DFT results

Q: What does rev-vdW-DF2 give for the reaction RuF5* → RuF4* + F* on Ru(0001) precovered with 5.9 CH3 per nm² (1.02 nm² cell)?
A: The r(Ru···F) of the scissile bond in the transition structure is 2.61 Å, the ν‡ (magnitude of the imaginary frequency, fixed slab) is 134 cm-1, the Q$_{ads}$^TS (Bader, net) is -1.74 e and the ΔZPE‡ (forward) is -0.03 eV.